Computed values

Task: estimate the DFT-PBEsol result for Mg1 Pt6 Ti1 (space group No. 123).
Answer: density of states N(E) averaged over approximately EF ± 0.2 eV 0.628 states/eV per atom, G_Hill 111.9 GPa, Hill Young's modulus EH 290.2 GPa, elastic constant C11 350.5 GPa, elastic constant C12 181.1 GPa and elastic constant C13 183.9 GPa

Task: estimate the DFT-r2SCAN result for Ag1 Cu1 La1 (space group No. 129) (in the MgLaCu lattice).
Answer: density of states N(E) averaged over approximately EF ± 0.2 eV 0.810 states/eV per atom, polarization-averaged intraband plasma energy 4.164 eV, free-carrier plasma energy in the ab plane 4.685 eV, Drude plasma energy ħω_p along the c axis 2.847 eV, ρ × λ (directional average) 13.04 10⁻¹⁶ Ω m² and in-plane ρ0 × λ (⊥ c) 10.32 10⁻¹⁶ Ω m²